Computed values

PBEsol on rescaled r2SCAN geometries run on OsSi (Pm-3m), freestanding NW (wire axis ∥ [111], D = 0.87 nm), 24 atoms per repeat, as Os12Si12 finished: density of states at the Fermi level = 0.875 states/(eV atom)
HSE06 (relaxed in HSE06) run on oxygen interstitial defect in amorphous In-Ga-Zn oxide of metal composition In:Ga:Zn = 1:4:1 (remark: a learned potential made the glass; not checked against measurements; it may sooner change its charge at some sites; a lower hop is often missed) finished: standard deviation over sites of the lowest single-hop barrier (charge -2, the spare oxide ion moves on) = 0.33 eV
PBEsol on r2SCAN+rVV10 geometries run on wurtzite Al0.67Sc0.33N(0001) thin-film capacitor with its top and bottom Mo(110) electrodes shorted together, 8 cation planes thick, ordered alloy with zigzag chains of the rarer cation, bcc Mo strained to fit the film, abrupt single-domain model, with 1 N removed and 1 O added for each outermost cation at its top interface, polarized toward the top interface (remark: the same calculation in HSE06 missed its lab check) finished: electron SBH at the interface on the tail side of the polarization vector = 0.64 eV, electron Schottky barrier height with polarization pointing toward the interface = 0.66 eV, hole Schottky barrier height with polarization pointing away from the interface = 2.07 eV, hole barrier Φ_h at the interface with positive bound polarization charge = 2.05 eV
r2SCAN+rVV10 run on amorphous SiO2 with one OH group to six Si (modelled as Si36O75H6), reaction Si-OH + HBr → Si-Br + H2O of one molecule with one Si-OH bond, at one 1.61 Å bond picked for a low transition state, with the attacked Si bonded to 4 O, and the leaving O to 1 H and 1 Si at an angle of 125° to the bond, with the molecule beside it, before it reacts (remark: the glass is a bond-switching model) finished: partial charge of the attacked silicon from Bader analysis = 3.27 e, leaving O Bader charge = -1.47 e, Bader effective charge of the Br atom originating from the molecule = -0.20 e, Bader effective charge of the H atom that undergoes transfer = 0.22 e
RPBE//rev-vdW-DF2 run on an adlayer of atomic F on Al/Ru-terminated RuAl(110), 1.01 nm² cell (remark: not checked against measurements) finished: E_f per adsorbate at 1.0 nm⁻² (average, referenced to F2(g)) = -3.20 eV, E_f per adsorbate at 3.9 nm⁻² (average, referenced to F2(g)) = -3.24 eV, E_f per adsorbate at 5.9 nm⁻² (average, referenced to F2(g)) = -3.26 eV, E_f per adsorbate at 7.9 nm⁻² (average, referenced to F2(g)) = -3.22 eV, E_f per adsorbate at 9.9 nm⁻² (average, referenced to F2(g)) = -3.18 eV
r2SCAN+rVV10 run on hydroxylated MgO(111), with 13.1 bridging OH per nm², band of the O-H stretch of OH bonded to three Mg (9 modes per cell) at the reacting site before the step O-H* + Hf(NMe2)4 → O-Hf(NMe2)3* + HNMe2, 0.9 nm² cell (remark: such values missed their lab check in r2SCAN+rVV10) finished: mean harmonic wavenumber weighted by IR intensity = 3904 cm-1, anharmonic frequency (Morse estimate) = 3716 cm-1, harmonic frequency ω of the deuterated analog (D for H) = 2842 cm-1
rev-vdW-DF2 run on a bilayer of MoSSe (Se-Mo-S from the bottom) on MoSSe (S-Mo-Se from the bottom) midway between AbA BcB and AbA CaC stacking, under a vertical pressure of 4 GPa, sites lettered from the bottom, anions in capitals (remark: not checked against measurements; sensitive to the choice of valence shells) finished: generalized stacking fault energy (enthalpy) relative to AbA BcB = 39.47 meV per unit cell, vdW gap d_vdW (atomic plane to atomic plane) = 2.973 Å
r2SCAN on HSE06 geometries run on monoclinic HfO2, Y-Sc pair (Y_Hf–Sc_Hf), charge -1, spin 1/2, about C1 symmetry, nucleus: Y with 7 O at 2.18 to 2.37 Å, part of the defect, 3.63 Å from the atom with the most spin (remark: this charge is never the stable one) finished: site spin magnetisation (Voronoi-cell integration) = -0.001 electrons